First-principles data

r²SCAN+rVV10 gives an O dangling bond (backed by two Al) with added H near the interface of amorphous Al2O3 on monolayer MoS2 (2.0 Å into the amorphous Al2O3 from interface 2) (remark: one site in one model; a lower structure may be missing; a lower state of another sort isn't counted; not checked against measurements) a binding energy (positive if bound) relative to interstitial H 6.5 Å into the amorphous Al2O3 (Fermi level at the VBM of monolayer MoS2) of 1.16 eV, a binding energy (positive if bound) relative to interstitial H 6.5 Å into the amorphous Al2O3 (Fermi level at mid-gap of monolayer MoS2) of 1.49 eV and a binding energy (positive if bound) relative to interstitial H 6.5 Å into the amorphous Al2O3 (Fermi level at the CBM of monolayer MoS2) of 1.49 eV.